crystal	symmetry	system	method	surface energy [J/m2]
NaSe₄Tl₃(100) slab	P4/mcc	-	r2SCAN+rVV10	0.3
VRh	Cmmm	(110) surface	r2SCAN	2.4